Calculated properties

Formula, Theory, Volume per atom [Å^3/atom]
normal spinel TiMg₂O₄, PET-OMAD-S (machine-learned potential), 11